Simulation summary

Ag3 Ga1 O3 (R32) was studied in DFT-r2SCAN, where its cell volume per atom equals 15.1 A^3/atom.
GeSb2Se4 (I-4m2) was studied in DFT-PBEsol, where its cell volume per atom equals 25.3 A^3/atom.